DFT results

When a suspended (11-20)-oriented film, 1.2 nm in thickness, of Ni2Al3 [P-3m1] (number of atomic layers: 6, T: 300 K, transport axis: [0001]) is calculated with RPBE on rescaled r2SCAN geometries (remark: not checked against measurements), the Sharvin conductance per unit width with E_F shifted by -0.2 eV is 10.3 G₀/nm, the Sharvin conductance per unit width with E_F shifted by -0.1 eV is 9.59 G₀/nm, the Sharvin conductance per unit width with E_F shifted by +0.1 eV is 8.35 G₀/nm and the Sharvin conductance per unit width with E_F shifted by +0.2 eV is 8.32 G₀/nm.